Calculated properties

Crystal  Space group  System  Theory  Remark  Result
TlTbS₂(0001) slab  R3̄m  -  r2SCAN+rVV10  -  surface energy 0.3 J/m²
Cs₂(SH)(SeH)  P4₂/m  -  r2SCAN+rVV10  -  bulk modulus 17 GPa
In₂SnO₅  Cmcm  -  HSE06  -  volume 14 Å³ per atom
GaAl₂Se₃  C2/c  -  r2SCAN+D4  -  shear modulus 18 GPa; Young's modulus 44 GPa
Zr₂NTe₂(0001) slab  P3̄m1  -  r2SCAN  -  surface energy 0.0 J/m²
Hg₂Cd₃O₄(OH)Cl  C2/m  -  r2SCAN+rVV10  -  bulk modulus 38 GPa
NaMg₄Ta₄WRu₂  P4/mmm  -  r2SCAN  -  calculated band gap 0.0 eV
Sb₄Te₇  R3̄m  -  r2SCAN+D4  -  net magnetic moment 0.0 μB per atom
Hf₄GaGe  I422  He interstitial defect  r2SCAN  in a cell of 18 atoms  binding energy of one added He atom -2.41 eV; volume that one added He atom takes up 4.8 Å³
Ti₃SnN₂  P6₃/mmc  -  r2SCAN  -  formation energy -1.4 eV per atom
GdAg₁₄Cd₆InSn₆Te₁₄Se₁₄  P1  -  r2SCAN+rVV10  -  volume 30 Å³ per atom
Pt3PbSb2  Cmcm  (100) surface  r2SCAN  -  work function 4.6 eV